NaClF4 (I4/mcm), (213) surface; r2SCAN (remark: may be polar); surface energy 0.3 J/m²
scandium ruthenium germanide (ScRuGe) (P-62m), (10-11) face; r2SCAN; surface energy 2.0 J/m²
Mg<sub>6</sub>Ni intermetallic (P-1), (100) face, no spin; r2SCAN; surface energy 0.8 J/m²
(331) ordered CoGa<sub>0.5</sub>Al<sub>0.5</sub> surface (Fm-3m); r2SCAN; surface energy 2.2 J/m²
(021) ordered PbZr<sub>0.75</sub>Ti<sub>0.25</sub>O<sub>3</sub> surface (Pm); r2SCAN; surface energy 1.0 J/m²
Mn<sub>2</sub>Pd<sub>5</sub>Sn intermetallic (Pbam), (010) face; r2SCAN; surface energy 1.5 J/m²
(110) ordered Mg<sub>0.4</sub>Cd<sub>0.6</sub>Te<sub>0.2</sub>S<sub>0.8</sub> surface (Cmc2<sub>1</sub>); r2SCAN; surface energy 0.5 J/m²
aluminum vanadium oxide (Al<sub>2</sub>VO<sub>5</sub>) (Cmcm), (110) face; r²SCAN+rVV10; surface energy 1.3 J/m²
cesium magnesium hydride (CsMgH<sub>3</sub>) (R-3m), (10-11) face; r2SCAN; surface energy 0.3 J/m²
BaLu2S4 (Pnma), (111) surface; r2SCAN; surface energy 0.8 J/m²
calcium iridium oxide (Ca<sub>2</sub>IrO<sub>5</sub>) (Pnma), (101) face; r²SCAN+rVV10 (remark: perhaps lowered by a distortion); surface energy 1.1 J/m²
NaCaYCdF8 (I-4m2), (112) surface; r2SCAN; surface energy 0.5 J/m²
copper tin sulfide (Cu<sub>4</sub>SnS<sub>4</sub>) (Pnma), (010) face; r2SCAN; surface energy 0.3 J/m²
(110) PtCrSbO<sub>6</sub> surface (P4<sub>2</sub>nm); r²SCAN+U; surface energy 1.4 J/m²
LaSnBi intermetallic (Cmcm), (111) face; r2SCAN; surface energy 0.8 J/m²
(11-1) ordered CdSiAs<sub>1.5</sub>P<sub>0.5</sub> surface (C2); r2SCAN; surface energy 0.7 J/m²
HgZnSe2 (R3m), (01-18) surface; r²SCAN+rVV10; surface energy 0.4 J/m²
iron cobalt boride (FeCo<sub>10</sub>B<sub>3</sub>) (Fm-3m), (110) face; r2SCAN; surface energy 2.6 J/m²
La3SbN2 (P21/m), (101) surface; r²SCAN+rVV10; surface energy 0.5 J/m²
(313) ordered Ge<sub>0.3125</sub>Si<sub>0.6875</sub> surface (P1); r2SCAN (remark: may be polar); surface energy 1.6 J/m²
Ca3MgSi2O8 (P21/c), (100) surface; r2SCAN; surface energy 1.2 J/m²
Ni<sub>4</sub>ZnAl<sub>3</sub> intermetallic (Pmmm), (001) face, no spin; r2SCAN; surface energy 1.7 J/m²
TiO(SO4) (P212121), (101) surface; r2SCAN; surface energy 0.7 J/m²
calcium chromium fluoride (CaCrF<sub>5</sub>) (C2/c), (10-2) face; r2SCAN; surface energy 0.6 J/m²